Calculated properties

Ba2Se3(0 1 0) in P-1, no. 2, 19.6 Å film | GGA-PBEsol | electron affinity (EA): 2.07 eV
dipotassium ditelluride(11-20) in P63/mmc, no. 194, 13.9 Å film | HSE12 | electron affinity (EA): 2.67 eV